tetragonal Tl2MnGeTe4 (I-42m) was studied in r2SCAN+rVV10, where its energy above hull (E_hull) equals 0.0 meV atom⁻¹, its atomisation energy per atom equals 3.12 eV/atom, its mass density equals 7.01 g/cm^3 and its heat of formation with spin-orbit effects included equals -0.300 eV/atom.